crystal	system	functional	remark	¹¹⁵In C_Q [MHz]
amorphous InGaZnO4 (cooled at 3 K/ps)	In atom (bonded to 6 O; 3.51 Å from the defect) at an O vacancy holding one H (charge -1; as H on metal; the missing O was bonded to 2 Ga and 2 Zn; nearest metals Zn at 1.3 Å, Zn at 1.6 Å, Ga at 2.3 Å, In at 2.8 Å and Ga at 3.2 Å)	HSE06 on r²SCAN geometries	such values missed their lab check, which had only other elements; a learned potential made the glass; it may ionize in a larger cell; metals trap two of the electrons, and in HSE06 such forms are almost never as stable as charge +1	-240